Calculated properties

## bare NiAl(110) slab, inhibitor layer of aniline (bound by aniline → C6H6N* + ½ H2), 0.92 nm² supercell, coverage of 1.1 molecules/nm²
r2SCAN+rVV10 results
average N-Ni bond length to the surface: 2.08 Å
average N-Al bond length to the surface: 1.93 Å
average Bader partial charge of the largest surface-bound fragment of a molecule: -0.71 e
change in the surface-normal dipole moment per cell compared with the uninhibited surface, positive if its positive end is on the vacuum side: 0.36 e Å